Q: What does optB88-vdW//rev-vdW-DF2 give for acetylacetonate loss Ir(acac)(CO)2* → Ir(CO)2* + acac* over Ir(111) carrying a preadsorbed Al layer of 11.2 per nm² (1.61 nm² cell, acac: acetylacetonate) (remark: the same calculation in rev-vdW-DF2 missed its lab check on clean surfaces' barriers; the surface itself rearranges; a bond is so stretched that an adsorbate may be little more than its pieces; the layer rearranges into a higher form than its reference, and a lower one may exist; it may split as it lands; the search may have missed a lower arrangement of the layer; no saddle was found on the path)?
A: The energy barrier of the proposed pathway from the adsorbed reactant is 0.06 eV.